Simulation summary

According to r2SCAN with semicore states, an O atom (bonded to 1 In, 2 Ga and 1 Zn at 1.86 to 2.27 Å) in amorphous-phase InGaZnO4 (non-defective cell, melt-quench realization 6) (remark: such values missed their lab check; a learned potential made the glass) has an electric quadrupole coupling constant C_Q of the O-17 nucleus of -2.37 MHz.